Computed values

compound, symmetry, functional, result
RhCuCa2N2, Pmmm, r²SCAN, average interband dielectric loss factor ε″ over the 800–2500 nm band 7.8
CrGeSe3, P2_1/m, r2SCAN+rVV10, elastic modulus c46 -3.8 GPa
U2MgCs2Se6, C2/m, r2SCAN+rVV10, distance between the nearest magnesium and selenium atoms 2.81 Å; distance between the nearest uranium and selenium atoms 2.83 Å; distance between the nearest cesium and selenium atoms 3.58 Å
β-bismuth tetratitanate, -, r²SCAN, avg. Bader vol. (Bi) 18.8 Å³; avg. Bader vol. (Ti) 6.9 Å³; avg. Bader vol. (O) 12.9 Å³
BaCaMg, I4mm, r²SCAN, hyperbolic bandwidth 0.00 eV; average interband dielectric loss factor ε″ over the 800–2500 nm band 32
Sn4InPd3La2, P-4m2, r²SCAN, volume-normalised absorption cross-section of a small spherical particle in water over 400–700 nm 17 μm²/μm³; volume-normalised absorption cross-section of a small spherical particle in water over 700–1350 nm 6.7 μm²/μm³
CaSr4Ba7, C2/m, r²SCAN, elastic modulus c46 3.9 GPa
Zr3IrCu2, Cmmm, r²SCAN, 4d orbital population per Zr atom (occupied states) 3.1; E_F-referenced center of mass of the occupied Zr 4d partial DOS -2.38 eV; 5d orbital population per Ir atom (occupied states) 7.9; E_F-referenced center of mass of the occupied Ir 5d partial DOS -3.45 eV; 3d orbital population per Cu atom (occupied states) 9.7; E_F-referenced center of mass of the occupied Cu 3d partial DOS -3.27 eV
Ga5ZrSc4, P4/mmm, r²SCAN, R(450 nm) 51 %; R(550 nm) 50 %; R(633 nm) 49 %; R(650 nm) 48 %
U2PN2, P-3m1, r²SCAN, "free-carrier plasma frequency 1.11 eV; v_F,rms 1.23 ×10⁵ m/s; resistivity–mean free path product (ρλ) 52.4 ×10⁻¹⁶ Ω m²; lowest free-carrier plasma energy 1.06 eV; plasma frequency along the direction where it is highest 1.21 eV; ρλ along the most favorable axis 46.7 ×10⁻¹⁶ Ω m²"
lead tetragermanate, C2, r2SCAN shifted to the HSE06 gap, direct-transition absorption onset at α = 1 × 10⁴ cm⁻¹ 5.41 eV; calculated absorption onset relative to the band gap 0.10 eV; direct-transition absorption onset at α = 10 × 10⁴ cm⁻¹ 5.54 eV; direct optical absorption coefficient α at λ = 589 nm 0.00 per μm; η_max of an ideal 0.5 μm thick solar cell (direct transitions only) 0.0 %
Sn2IrSr, Cmcm, r²SCAN, interband contribution to ε_2 at 0.5 eV 36; interband contribution to ε_2 at 0.75 eV 20; interband contribution to ε_2 at 1 eV 24; interband contribution to ε_2 at 1.25 eV 20; interband contribution to ε_2 at 1.5 eV 14; interband contribution to ε_2 at 2 eV 13
InPdSm, P-62m, r²SCAN, N(E_F) 0.88 per eV per atom
Al8Fe4Ti, I4/mmm, r²SCAN, net magnetic moment μ 0.45 μ_B/atom
Hf3CoAl3Ge2, P-62m, r²SCAN, abs(m_spin) on Co (SOC) 0.88 Bohr magnetons; net spin moment μ_S from a spin-orbit calculation 1.24 μB per formula unit
YLa2, P-3m1, r²SCAN, unscreened Drude plasma energy 3.31 eV; smallest principal Drude plasma energy ħω_p 3.07 eV; ħω of the lowest plasmon 10.47 eV; −Re(ε)/Im(ε) at a wavelength of 633 nm 0.40; opaque-surface solar absorptance α_sol 36 %; daylight transmission at 10 nm thickness 20 %